First-principles data

We ran r2SCAN+rVV10 on C₁₂H₆N₄ (#2) and found that its electron effective mass along an axis tilted 17 degrees from [101̄] is 2.5 m0, its electron effective mass along an axis tilted 22 degrees from [11̄0] is 4.0 m0 and its electron effective mass along an axis tilted 33 degrees from [111] is 5.6 m0.
We ran r2SCAN on lithium niobate (#57) and found that its electron m* (∥ c) is 0.51 m0, its electron mass parallel to the b-axis is 0.99 m0 and its electron effective mass along a is 1.2 m0.
We ran r2SCAN+U on iron(II) fluoride (#12) and found that its electron m* at 33° relative to the a–b plane normal is 0.64 m0 and its effective mass of electrons in the plane perpendicular to that direction is 0.50 m0.
When KBaPSe4 (Pnma) is calculated with r2SCAN+rVV10, the electron mass parallel to the b-axis is 0.44 m0, the electron m* (∥ c) is 0.73 m0 and the electron effective mass along a is 1.2 m0.
When cobalt vanadium oxide (CoVO₄) (#12) is calculated with r2SCAN+U, the electron mass parallel to the b-axis is 0.97 m0, the effective electron mass at 16° to the a* axis is 4.6 m0 and the electron effective mass at 16° from the c axis is 16 m0.
When yttrium formate (#160) is calculated with r2SCAN, the electron mass m* in the basal (ab) plane is 1.2 m0 and the electron m* (∥ c) is 1.6 m0.
When cesium indium chloride (CsInCl₂) (#12) is calculated with r2SCAN+rVV10, the electron mass parallel to the b-axis is 0.42 m0, the effective electron mass at 23° to the a* axis is 1.0 m0 and the electron effective mass along an axis tilted 19 degrees from [101̄] is 5.2 m0.
When calcium protactinium molybdenum oxide (CaPa₂MoO₈) (#65) is calculated with r2SCAN, the electron effective mass along a is 2.2 m0, the electron m* (∥ c) is 3.3 m0 and the electron mass parallel to the b-axis is 15 m0.
When tellurium tetrabromide (#15) is calculated with r2SCAN+rVV10, the electron effective mass along an axis tilted 9 degrees from [101] is 0.77 m0, the electron effective mass along an axis tilted 23 degrees from [101̄] is 2.6 m0 and the electron mass parallel to the b-axis is 5.7 m0.
When La2PdTe3 (Pnma) is calculated with r2SCAN+rVV10, the electron m* (∥ c) is 0.55 m0, the electron effective mass along a is 0.76 m0 and the electron mass parallel to the b-axis is 1.1 m0.
When cesium lithium iron hydride (Cs₂LiFeH₆) (#164) is calculated with r2SCAN, the electron mass m* in the basal (ab) plane is 4.5 m0 and the electron m* (∥ c) is 8.9 m0.
When NH4CuWSe4 (P1) is calculated with r2SCAN+rVV10, the effective electron mass at 23° to the a* axis is 1.7 m0, the electron m* at 15° relative to the a–b plane normal is 2.2 m0 and the m_e* at 18° from b is 2.8 m0.